DFT results

nickel monoaluminide (NiAl) in #221, substitutional hafnium on the nickel site (Hf_Ni) / r²SCAN (remark: not checked against measurements) / Hf impurity formation energy, referenced to bulk Hf and bulk Ni: 2.92 eV
amorphous Ga2O3, H atom (neighbours Ga at 1.69 Å (which has 4 O), Ga at 1.72 Å (3 O); nearest O at 2.54 and 2.59 Å) at an O vacancy holding one H (charge 0; as H on metal; the missing O was bonded to 3 Ga; nearest metals Ga at 1.6 Å, Ga at 2.0 Å, Ga at 2.1 Å, Ga at 3.3 Å and Ga at 3.4 Å) / HSE06 on r2SCAN geometries (remark: a learned potential made the glass; this form is never the stable one in HSE06) / atomic s spin population ρs in the PAW sphere: 0.026 electrons
iridium monosilicide (IrSi) in #62, freestanding nanowire (growth direction [010], diameter 0.47 nm), 4 atoms per unit cell, composition Ir2Si2 / r²SCAN / g(EF), electronic density of states per atom at the Fermi level: 0.357 states/(eV atom)
interstitial N at the metastable form of the coincidence interface of IrAl(110) with O-terminated α-quartz SiO2(0001), 1 solute per 1.27 nm², 10:6 surface unit cell match, twist angle 0°, SiO2 strain 1.4% and -0.6% / GGA-PBEsol (remark: the same calculation in r2SCAN missed its lab check; an idealized interface, with no sites tried inside the SiO2; the partner has distorted; the clean interface may be only metastable; the conductor would break within itself first; the fracture surfaces are metastable; the bare oxygen-rich face may have a lower form) / Rice-Wang strengthening energy per solute atom (positive = strengthening, negative = embrittling), solute remaining on the IrAl surface: -0.21 eV
hydroxylated (101) face of α-cristobalite (SiO2) bearing 4.9 Q³ silanols per nm², etch step (*O)3Ti(OH) + HF(g) → (*O)3TiF + H2O(g) (HF replacing OH; Ti in place of the reacting Si atom), cell area 1.63 nm² / rev-vdW-DF2//r2SCAN+rVV10 (remark: not checked against measurements) / energy of the separated products relative to the separated reactants: -0.39 eV / energy of the adsorbed products relative to the separated reactants: -1.06 eV / energy required to desorb the volatile reaction product: 0.67 eV
Si substituting for Mo at the tetragonal MoSi2(110)/Ta-terminated WC-type TaN(0001) coincidence interface, substituting on the most open Mo site, one antisite atom per 0.71 nm², matched at 4:9 surface cells, rotated by 0.1°, TaN strained by 2.8% and 2.5% / r²SCAN (remark: not checked against measurements; an idealized interface, with no sites tried inside the TaN) / E_seg relative to a substitutional site in bulk MoSi2 (negative if bound): -4.16 eV
Co(0001) (clean surface), surface Co atom (bonded to 9 Co, and to Cl of the adsorbate; level with the adsorbate-free surface's top heavy atom; one of 6 alike) beside reacted Si(nPr)Cl3 (split into C3H7ClSi (on Co) and 2 × Cl (on Co)), coverage = 1.19/nm2 / r2SCAN on r2SCAN+rVV10 geometries (remark: other products may be lower) / ground-state Bader charge of Co: 0.15 e / Bader atomic charge q(Co) in the core-hole final state, hole charge counted: 0.02 e / local spin magnetic moment on Co in the ground state: 1.88 μ_B / on-site spin magnetic moment μs of Co (XPS final state, with core hole): 0.55 μ_B
RuCp2 adsorbed on Ru(10-15) / detailed balance with unit sticking on rev-vdW-DF2 (remark: this method missed its lab check on binding energies; some starts fell apart, so it may be short-lived) / log10 k_des(200 °C) in s⁻¹: -21.0 / log10 k_des(300 °C) in s⁻¹: -14.5 / log10 k_des(400 °C) in s⁻¹: -9.9
otherwise clean Si(001)-2×1, reaction SiHCl* → SiH* + Cl* (decomposition of an adsorbed fragment; the group's Cl moves to a surface Si atom that is two bonds from its site) bridging the two atoms of one dimer (Si and Si), 2.36 nm² cell / rev-vdW-DF2//r2SCAN+rVV10 (remark: r2SCAN+rVV10 missed its lab check on barriers) / activation energy barrier (Ea): 0.62 eV / reverse barrier: 0.60 eV
2H-MoS2 in P63/mmc, B on Mo's site, with the pure elements as reservoirs / HSE (remark: a hybrid suits this metal reservoir poorly; not checked against measurements) / energy of defect formation with the Fermi level at the gap centre: 5.19 eV / ground-state defect charge for EF − EV = Eg/2: -1 e / formation energy at the VBM for charge state 0: 5.62 eV / formation energy at the VBM for charge state -1: 5.92 eV / formation energy at the VBM for charge state -2: 6.97 eV
IGZO (InGaZnO4) in #10, substitutional fluorine on the oxygen site adjacent to interstitial fluorine (F_O–F_i), Ga and Zn ordered in rows, charge +2, spin 1, on the O site with 2 Ga and 2 Zn at a mean 1.99 Å, about C1 symmetry, nucleus: In with 6 O at 2.15 to 2.24 Å, 3.08 Å from the atom with the most spin / HSE (remark: the defect's images may have set the spin's place) / ¹¹⁵In nuclear quadrupole coupling constant: 188 MHz / asymmetry of the EFG tensor: 0.52 / site spin magnetisation (Voronoi-cell integration): -0.003 electrons / s contribution to the site's PAW-sphere spin magnetisation: -0.001 electrons / PAW-sphere p spin population of the atom: -0.002 electrons
amorphous In-Ga-Zn-O (In:Ga:Zn = 1:1:2), In atom (bonded to 5 O; 3.16 Å from the defect) at an O vacancy (charge 0; the missing O was bonded to 2 In and 2 Zn; nearest metals Zn at 1.7 Å, In at 2.0 Å, In at 2.1 Å, Zn at 2.4 Å and In at 3.2 Å) / LAK on r2SCAN geometries (remark: such values missed their lab check, which had only other elements; a learned potential made the glass) / QCC C_Q for In-115: -117 MHz
bare W(100), one impact of a neutral 8 eV He atom, incident along the normal, on a line that passes 0.70 Å from W at the top and 1.57 Å from W 1.5 Å below the top, slab at 0 K, depths below the host's highest atom, negative above it / r2SCAN molecular dynamics (remark: one trajectory, not a mean) / change in potential energy ΔU at t = 19.9 fs: 1.22 eV / change in potential energy ΔU at t = 23.6 fs: 0.97 eV / change in potential energy ΔU at t = 30.6 fs: 0.39 eV / change in potential energy ΔU at t = 37.5 fs: 0.26 eV / change in potential energy ΔU at t = 44.3 fs: 0.21 eV / change in potential energy ΔU at t = 51.1 fs: 0.22 eV
wurtzite GaN alloyed with Er at 8.33% of the cation sites, fully relaxed, single Ga44Er4N48 SQS / GGA-PBEsol (remark: not checked against measurements) / piezoelectric coupling coefficient kt^2: 3.1 %
the gas-phase dissociative electron attachment e⁻ + GaHCl → GaH + Cl⁻ / B2GP-PLYP-D3(BJ)//ωB97X-D3(BJ) (remark: not checked against measurements) / reaction threshold energy from thermochemistry at 0 K: -0.58 eV
Zn-Si co-doped wurtzite GaN with 4.17% Zn and 4.17% Si on the cation sites, fully relaxed, single Ga44Zn2Si2N48 SQS / r2SCAN+rVV10 (remark: this method missed its lab check) / high-frequency dielectric constant perpendicular to the c axis: 5.35 / high-frequency dielectric constant parallel to the c axis: 5.52